Compound & Symmetry & System & Theory & Ge Bader charge (mean of 4 atoms, 2.2 Å from defect centre) [e] & Ge Bader charge (mean of 9 atoms, 3.9 Å from defect centre) [e] & Ge Bader charge (mean of 3 atoms, 4.0 Å from defect centre) [e] \\
\hline
diamond-cubic Ge & Fd-3m & Be on Ge's site, at the measured lattice, charge -2 & DFT-r2SCAN & -0.34 & -0.02 & -0.02 \\